First-principles data

SrCaSc2N2O2 (Pm) | r²SCAN | D_calc 3.468 g/cm³ | mean nearest-neighbour (NN) spacing 2.124 Å | lattice parameter a 5.436 Å | unit-cell parameter b 3.636 Å | c 6.724 Å | angle β between the conventional lattice vectors a and c 90.19 deg
Nb3Ru2Cu (P4/mmm) | r²SCAN | D_calc 9.731 g/cm³ | mean nearest-neighbour (NN) spacing 2.722 Å | lattice parameter a 3.278 Å | c 8.645 Å | mean Nb-site bond distance (CN = 8) 2.729 Å
AgN2Te (P-1) | r2SCAN+D3(BJ) | D_calc 4.196 g/cm³ | mean nearest-neighbour (NN) spacing 1.880 Å | lattice parameter a 4.006 Å | unit-cell parameter b 5.230 Å | c 10.25 Å | mean separation ⟨d⟩ between silver and its 2 closest neighbors 2.676 Å
Os2N (P6_3/mmc) | r²SCAN | D_calc 19.31 g/cm³ | mean nearest-neighbour (NN) spacing 2.175 Å | lattice parameter a 2.756 Å | c 10.32 Å | mean Os-site bond distance (CN = 3) 2.175 Å
CuPdAs (P4/nmm) | r²SCAN | D_calc 9.103 g/cm³ | mean nearest-neighbour (NN) spacing 2.564 Å | lattice parameter a 3.773 Å | c 6.276 Å | mean Cu-site bond distance (CN = 12) 2.655 Å
CdO (cadmium oxide) (Fm-3m), -0.8% uniaxial strain along [001] | r²SCAN | D_calc 8.204 g/cm³ | mean nearest-neighbour (NN) spacing 2.334 Å | shortest Cd nearest-neighbour distance 2.334 Å | largest Cd–ligand distance in the first coordination shell 2.360 Å | strain averaged over the two transverse directions 0.278 % [observed: unstrained CdO (rock-salt, Fm-3m): density = 8.2 g/cm³]
TaS (tantalum monosulfide) (Cm) | r²SCAN | D_calc 10.79 g/cm³ | mean nearest-neighbour (NN) spacing 2.442 Å | lattice parameter a 8.611 Å | unit-cell parameter b 3.214 Å | c 4.888 Å | angle β between the conventional lattice vectors a and c 104.3 deg [observed: TaS (phase not stated): density = 9.2 g/cm³]
CsSnTlCl6 (P312) | r²SCAN | D_calc 3.279 g/cm³ | mean nearest-neighbour (NN) spacing 2.743 Å | lattice parameter a 7.196 Å | c 7.553 Å | mean Sn-site bond distance (CN = 6) 2.852 Å